Simulation summary

alpha-cristobalite SiO2 (101) surface carrying 4.9 × 10¹⁴ single silanols/cm², band of the O-H stretch of weakly hydrogen-bonded OH bonded to Si (the lower in wavenumber of 2 such; 2 modes per cell) at the reacting site before the step O-SiMe3* + Sn(NMe2)4 → O-Sn(NMe2)3* + SiMe3(NMe2) (earlier: SiMe3(NMe2) binds at O-H and loses NMe2 as HNMe2), 1.6 nm² cell; r2SCAN+rVV10 (remark: not checked against measurements); IR intensity per cell with the field normal to the surface 31 km/mol
bare ruthenium (0001) substrate, band of the Ru-F stretch of F bonded to Mo and Ru (mixed with the antisymmetric Mo-F stretch of F bonded to Mo and Ru; 3 modes per cell) at the reacting site after the step MoF6 → MoF5* + F*, 1.0 nm² cell; r2SCAN+rVV10 (remark: not checked against measurements; the product may have lower forms); IR intensity per cell with the field normal to the surface 12 km/mol
Si(001)-2×1 with adsorbed Cl on all spectator sites, band of the Se-H stretch of weakly hydrogen-bonded SeH bonded to Si (one mode per cell) at the reacting site after the step H2Se(g) → SeH* + H* (at the two atoms of one dimer (bare Si and bare Si)), 2.4 nm² cell; GGA-PBEsol (remark: not checked against measurements; the product may have lower forms; rough, from few k-points); in-plane infrared intensity I_x + I_y per cell 110 km/mol
bare aluminum (111) substrate, band of the skeletal bend at C bonded to Mo and O (mixed with the skeletal bend at Mo bonded to three Al and five C; the highest in wavenumber of 4 such; 3 modes per cell) at the reacting site after the step Mo(CO)6 → Mo(CO)5* + CO*, 1.1 nm² cell; GGA-PBEsol (remark: not checked against measurements; the product may have lower forms); IR intensity per cell with the field normal to the surface 77 km/mol
amorphous InGaZnO4 with 6.9 OH per nm², band of the O-H stretch of weakly hydrogen-bonded OH bonded to Ga (one mode per cell) at the reacting site before the step O-GaMe2* + H2O → O-GaMe(OH)* + CH4 (earlier: GaMe3 binds at O-H and loses Me as CH4), 1.2 nm² cell; GGA-PBEsol (remark: not checked against measurements; one small patch, and a learned potential made the glass; noisy force constants); IR intensity per cell with the field normal to the surface 0.0 km/mol
bare Rh(111), band of the C-H stretch of CH3 bonded to two Rh (the higher in wavenumber of 2 such; one mode per cell) at the reacting site before the step Me* + H* → CH4 (earlier: CH4 dissociates at a bond to H), 1.0 nm² cell; rev-vdW-DF2 (remark: not checked against measurements); IR intensity per cell with the field normal to the surface 0.9 km/mol
β-Si3N4(0001) surface terminated with 6.0 NH2 and 6.0 NH per nm², band of the antisymmetric Si-N stretch of N bonded to Hf and two Si (one mode per cell) at the reacting site before the step N-HfCl2(NH2)* + NH3 → N-HfCl(NH2)2* + HCl (earlier: HfCl4 binds at N-H and loses Cl as HCl, then NH3 replaces the grafted group's Cl with NH2, releasing HCl), 1.5 nm² cell; r2SCAN+rVV10 (remark: not checked against measurements); IR intensity per cell with the field normal to the surface 46 km/mol
otherwise H-saturated Ge(110) surface, band of the antisymmetric deformation of SiH3 bonded to Ge (2 modes per cell) at the reacting site after the step SiH4(g) → SiH3* + H* (at two bonded surface atoms (bare Ge and bare Ge)), 1.4 nm² cell; r2SCAN+rVV10 (remark: not checked against measurements; the product may have lower forms); IR intensity per cell with the field normal to the surface 3.7 km/mol
aminated monoclinic HfO2(001) bearing 3.8 μ-NH2 and 3.8 μ-OH per nm², band of the bend of OH bonded to two Hf and Mo (the higher in wavenumber of 2 such; one mode per cell) at the reacting site after the step N-H* + MoO2Cl2 → N-MoO2Cl* + HCl, 1.1 nm² cell; GGA-PBEsol (remark: not checked against measurements; the product may have lower forms); IR intensity per cell with the field normal to the surface 0.0 km/mol